Calculated properties

Task: estimate the DD-PBE0 on HSE06 geometries result for a missing Si atom in 4H-CSi (4H polytype, charge -1, spin 3/2, on the hexagonal site of Si, about C3v symmetry, nucleus: C with 4 Si at 1.88 to 1.90 Å, 2.96 Å from the atom with the most spin, mean of 3 alike).
Answer: isotropic ¹³C hyperfine coupling a 4.33 MHz, axial ¹³C hyperfine coupling b (A∥ = a + 2b) 1.08 MHz and net spin on the atom (in its Voronoi cell) 0.029 electrons

Task: estimate the HSE06 result for C at an interstitial site in beta-N4Si3 (charge 0, spin 1, about Cs symmetry, nucleus: C with 1 N at 1.40 Å and 3 Si at 1.86 Å, part of the defect, 1.4 Å from the atom with the most spin).
Answer: isotropic ¹³C hyperfine coupling a -20.0 MHz, axial ¹³C hyperfine coupling b (A∥ = a + 2b) -0.53 MHz, net spin on the atom (in its Voronoi cell) 0.112 electrons, net s spin on the atom (in its PAW sphere) -0.005 electrons and net p spin on the atom (in its PAW sphere) 0.019 electrons

Q: What does HSE06 give for O on a lattice site in diamond (C) (charge -1, spin 1/2, about Cs symmetry, nucleus: C with 3 C at 1.47 to 1.49 Å, with the most spin)?
A: The isotropic ¹³C hyperfine coupling a is 168 MHz, the axial ¹³C hyperfine coupling b (A∥ = a + 2b) is 65.2 MHz, the net spin on the atom (in its Voronoi cell) is 0.548 electrons, the net s spin on the atom (in its PAW sphere) is 0.035 electrons and the net p spin on the atom (in its PAW sphere) is 0.355 electrons.